compound & symmetry & case & theory & surface energy per unit area [J/m²] \\
\hline
ZrIn2Al & I4/mmm & (100) surface, 6.2 Å film & r²SCAN+D3(BJ) & 1.60 \\